First-principles data

mBEEF gives tetragonal SrLa (space group P4/nmm, tetragonal) an average DOS within approximately ±0.2 eV of the Fermi level of 1.185 states/eV per atom. MS-B86bl gives tetragonal BaCuAlSi2 (space group I-4m2, tetragonal) an average DOS within approximately ±0.2 eV of the Fermi level of 0.207 states/eV per atom. HSE06+D3(BJ) gives rhombohedral nickel monotelluride (space group R-3m, rhombohedral) (-2% uniaxial deformation along [1-100]) an average DOS within approximately ±0.2 eV of the Fermi level of 0.467 states/eV per atom, a mean Fermi velocity ⟨vF⟩ of 7.275 10⁵ m/s, an energy relative to the unstrained structure of 0.659 meV/atom and an applied uniaxial stress (σ > 0 for tension) of -0.901 GPa. HSE gives hexagonal MoVB4 (space group P6/mmm, hexagonal) an average DOS within approximately ±0.2 eV of the Fermi level of 0.297 states/eV per atom. GGA-PBEsol gives tetragonal Sr2MgCu (space group P4mm, tetragonal) an average DOS within approximately ±0.2 eV of the Fermi level of 0.542 states/eV per atom, a mean Fermi velocity ⟨vF⟩ of 4.714 10⁵ m/s, a Hill-averaged shear modulus GH of 14.20 GPa, a Young's modulus E in the Hill approximation of 35.64 GPa, a C11 of 46.21 GPa and a C12 of 10.06 GPa. HSE predicts that tetragonal RuCu (space group I4_1/amd, tetragonal) has an average DOS within approximately ±0.2 eV of the Fermi level of 0.755 states/eV per atom and a mean Fermi velocity ⟨vF⟩ of 4.232 10⁵ m/s. HSE predicts that tetragonal LaCo2Ga2B (space group P4/mmm, tetragonal) has an average DOS within approximately ±0.2 eV of the Fermi level of 0.269 states/eV per atom, a spin polarization around the Fermi energy of 61.97 % and a maximum local spin moment of 1.397 μ_B. GGA-PBEsol gives orthorhombic WPt3 (space group Pmmm, orthorhombic) an average DOS within approximately ±0.2 eV of the Fermi level of 0.631 states/eV per atom, a mean Fermi velocity ⟨vF⟩ of 5.765 10⁵ m/s, a direction-averaged Drude plasma frequency of 6.599 eV and an orientationally averaged ρλ figure of merit of 7.549 10⁻¹⁶ Ω m². LDA gives CaAg2Ge2 (space group I4/mmm) (+2% uniaxial strain along [110]) an average DOS within approximately ±0.2 eV of the Fermi level of 0.298 states/eV per atom. TPSS predicts that hexagonal tungsten mononitride (space group P6_3/mmc, hexagonal) has an average DOS within approximately ±0.2 eV of the Fermi level of 0.407 states/eV per atom, a mean Fermi velocity ⟨vF⟩ of 7.913 10⁵ m/s and a total energy with respect to the Cm structure of 110.9 meV/atom. r²SCAN+rVV10 predicts that tetragonal Y4Ru3In (space group P4/mmm, tetragonal) has an average DOS within approximately ±0.2 eV of the Fermi level of 0.557 states/eV per atom. LDA predicts that tetragonal NbIrCo2 (space group P4/mmm, tetragonal) has an average DOS within approximately ±0.2 eV of the Fermi level of 0.852 states/eV per atom and a mean Fermi velocity ⟨vF⟩ of 3.195 10⁵ m/s. PBEsol+SOC gives C15b CaMgNi4 an average DOS within approximately ±0.2 eV of the Fermi level of 1.075 states/eV per atom. r²SCAN+SOC gives MgPt5 (space group Cmmm) (+1.5% uniaxial strain along [100], other dimensions held) an average DOS within approximately ±0.2 eV of the Fermi level of 0.768 states/eV per atom. r²SCAN gives orthorhombic tungsten monoboride (+1% strain along [001], no Poisson relaxation) an average DOS within approximately ±0.2 eV of the Fermi level of 0.369 states/eV per atom, a mean Fermi velocity ⟨vF⟩ of 7.005 10⁵ m/s, an energy relative to the unstrained structure of 1.782 meV/atom and an applied uniaxial stress (σ > 0 for tension) of 5.582 GPa. SCAN gives Au5Ag (space group P4/mmm) an average DOS within approximately ±0.2 eV of the Fermi level of 0.290 states/eV per atom.